With HSE06, we obtain for NaRuIrO6 (P312) a largest atomic moment of 1.47 μB and a magnetisation of 0.00 T. With r2SCAN, we obtain for CsGdAlCl7 (R-3) a largest atomic moment of 6.95 μB, a magnetisation of 0.00 T and a lead of parallel spins over the best other order of -2 meV per magnetic atom.